non-crystalline GeO₂, one H2O molecule, at one cell's bottleneck, in a ring of 9 Ge and 9 O atoms, centred 2.26 Å from the nearest atom of the undisturbed glass, closest contact H to O 1.86 Å
functional: r2SCAN+rVV10
remark: a learned potential made the glass; a lower path may be missing
hopping distance for the barrier crossing: 2.7 Å
maximum displacement of any glass atom between the initial and final states of the hop: 0.7 Å
diffusion barrier of that individual hop from its less stable site, with coarser settings: 0.03 eV
single-hop migration barrier from the deeper site (coarser settings): 0.46 eV

amorphous CaMgSi2O6, one H2 molecule, at one cell's bottleneck, in a ring of 2 Mg, 3 Si and 5 O atoms, centred 2.01 Å from the nearest atom of the undisturbed glass, closest contact H to O 2.16 Å
functional: r2SCAN+rVV10
remark: a learned potential made the glass; one of the path's saddles is unconfirmed, so the barrier may be too low
hopping distance for the barrier crossing: 4.1 Å
maximum displacement of any glass atom between the initial and final states of the hop: 0.7 Å
diffusion barrier of that individual hop from its less stable site, with coarser settings: 0.40 eV
single-hop migration barrier from the deeper site (coarser settings): 0.50 eV

silicon-rich hydrogenated amorphous silicon nitride (SiN:H) with 13% H (modelled as Si52N56H16), one H2 molecule, at one cell's bottleneck, in a ring of 7 Si and 6 N atoms, centred 1.87 Å from the nearest atom of the undisturbed glass, closest contact H to Si 1.97 Å
functional: r2SCAN+rVV10
remark: the glass is a bond-switching model
hopping distance for the barrier crossing: 6.1 Å
maximum displacement of any glass atom between the initial and final states of the hop: 0.2 Å
diffusion barrier of that individual hop from its less stable site, with coarser settings: 1.23 eV
single-hop migration barrier from the deeper site (coarser settings): 1.55 eV

non-crystalline GeS₂, one CO molecule, at the migration bottleneck of one glass model, centred 2.21 Å from the nearest atom before gas insertion, tightest contact 2.79 Å from guest C to host S
functional: r2SCAN+rVV10
remark: a learned potential made the glass
hopping distance for the barrier crossing: 2.7 Å
maximum displacement of any glass atom between the initial and final states of the hop: 0.4 Å
diffusion barrier of that individual hop from its less stable site, with coarser settings: 0.01 eV
single-hop migration barrier from the deeper site (coarser settings): 0.28 eV

amorphous LaAlO3, one He atom, at one cell's bottleneck, in a ring of 2 Al, 2 La and 4 O atoms, centred 1.79 Å from the nearest atom of the undisturbed glass, closest contact He to O 2.08 Å
functional: r2SCAN+rVV10
remark: a learned potential made the glass
hopping distance for the barrier crossing: 6.0 Å
maximum displacement of any glass atom between the initial and final states of the hop: 0.2 Å
diffusion barrier of that individual hop from its less stable site, with coarser settings: 0.50 eV
single-hop migration barrier from the deeper site (coarser settings): 0.89 eV

amorphous SiOₓ with x = 1.75 (modelled as Si40O70), one HF molecule, at one cell's bottleneck, in a ring of 8 Si and 7 O atoms, centred 2.09 Å from the nearest atom of the undisturbed glass, closest contact H to O 1.57 Å
functional: r2SCAN+rVV10
remark: the glass is a bond-switching model; one of the path's saddles is unconfirmed, so the barrier may be too low
hopping distance for the barrier crossing: 3.6 Å
maximum displacement of any glass atom between the initial and final states of the hop: 0.3 Å
diffusion barrier of that individual hop from its less stable site, with coarser settings: 0.16 eV
single-hop migration barrier from the deeper site (coarser settings): 0.53 eV

non-crystalline Y₂Si₂O₇, one H2 molecule, at one cell's bottleneck, in a ring of 3 Y and 3 O atoms, centred 1.86 Å from the nearest atom of the undisturbed glass, closest contact H to O 1.86 Å
functional: r2SCAN+rVV10
remark: a learned potential made the glass; bonds of the glass change; a lower path may be missing
hopping distance for the barrier crossing: 5.9 Å
maximum displacement of any glass atom between the initial and final states of the hop: 0.9 Å
diffusion barrier of that individual hop from its less stable site, with coarser settings: 1.14 eV
single-hop migration barrier from the deeper site (coarser settings): 1.37 eV

non-crystalline Ta₃N₅, one He atom, at one cell's bottleneck, in a ring of 4 Ta and 4 N atoms, centred 1.84 Å from the nearest atom of the undisturbed glass, closest contact He to N 2.04 Å
functional: r2SCAN+rVV10
remark: a learned potential made the glass; bonds of the glass change
hopping distance for the barrier crossing: 5.4 Å
maximum displacement of any glass atom between the initial and final states of the hop: 0.2 Å
diffusion barrier of that individual hop from its less stable site, with coarser settings: 0.90 eV
single-hop migration barrier from the deeper site (coarser settings): 1.36 eV